- NaTe in P63/mmc: r2SCAN density of states within about 0.4 eV of the Fermi energy 0.412 states/eV per atom
- ZnAlBS4 in I-4: r2SCAN+D4 (remark: doubtful: it includes the strain energy of another functional's geometry) enthalpy of formation -0.96 eV atom⁻¹
- Co2Si (dicobalt silicide) in Fm-3m, #225, under biaxial strain of +1% in the (001) plane: r2SCAN+rVV10 density of states within about 0.2 eV of the Fermi energy 1.252 states/eV per atom, avg. Fermi velocity v_F 3.073 10⁵ m/s, electron spin polarization in an energy window around E_F -59.90 %, highest spin moment of any atom 0.523 μ_B, energy relative to the unstrained structure 1.945 meV per atom, average of the two in-plane principal stresses (tension taken as positive) 2.584 GPa
- Ga2 Pd1 Sr1 Zn1 in I-4m2, #119: vdW-DF-cx density of states within about 0.2 eV of the Fermi energy 0.552 states/eV per atom
- Br1 I1 N2 Zn4 in R-3m, #166: LDA calculated band-gap energy 0.00 eV
- FeRhSi2 in P4/mmm: RPA@PBEsol (remark: doubtful: it includes the strain energy of another functional's geometry) enthalpy of formation -0.34 eV atom⁻¹
- C4 Cr1 Hf1 Si2 in P3m1, #156: HISS volume 11.8 Å3/atom
- Ag8 Sc2 Ti1 Zr1 in I4/mmm, #139: AM05 magnetic moment per atom 0.06 μB per atom